FeCo8 (I4/mmm), uniaxial strain ε = +1% along [110] | GGA-PBEsol | net magnetic moment: 1.71 μB/atom
Mn2IrRh2PtAl2 (I-4) | HSEsol | net magnetic moment: 1.18 μB/atom
α-Sr2VO4, under biaxial strain of -1.5% in the (001) plane | PBEsol+SOC | net magnetic moment: 0.12 μB/atom
Lu3Fe2Co6Ni (R-3m), at the lattice parameters of Y3Fe2Co6Ni | r²SCAN | net magnetic moment: 1.12 μB/atom
Fe6InSi (R-3m) | GGA-PBEsol | net magnetic moment: 1.40 μB/atom
NbCo6Ag5 (Cmmm) | WC | net magnetic moment: 0.60 μB/atom
Rb3FeO4 (I4/mmm) | HSE | net magnetic moment: 0.62 μB/atom
Sr2RuMnO6 (I4/m) | r²SCAN (remark: not the ground state; doubtful: the run may have ended in a false, metastable or unconverged electronic or spin state) | net magnetic moment: 0.32 μB/atom
Ce2YMn4Sn4 (Immm) | r²SCAN (remark: doubtful) | net magnetic moment: 1.20 μB/atom
VSeTe (P3m1) | rev-vdW-DF2 | net magnetic moment: 0.25 μB/atom
KPrS2 (R-3m) | PBEsol+SOC | net magnetic moment: 0.49 μB/atom
Cr4Al3 (I4/mmm), +1.6% equibiaxial strain in (001), other strain components zero | r²SCAN (remark: doubtful) | net magnetic moment: 0.15 μB/atom